Computed values

crystal  symmetry  method  V/N [Å³ per atom]
cubic Mo4GaTe4S4  #216  r²SCAN  23.3
tetragonal Ga3Ir4Y2Ge  #115  r²SCAN  17.9
orthorhombic CuFrO2  #63  r²SCAN  23.0
triclinic ZnPbTl2Br6  #1  r2SCAN+rVV10  34.3
tetragonal In9Cu2Ca  #141  r²SCAN  24.3
YMnSn2  Pbam  r²SCAN  23.2
monoclinic Zr4GeSb7  #6  r²SCAN  23.5
monoclinic Y6CSe3S2  #12  r²SCAN  21.8